DFT-PBEsol gives LiSnSb (lithium tin antimonide) in F-43m (wavelength: 250, thickness: 10) a variation of reflectance R with polarisation at 250 nm of 0 points.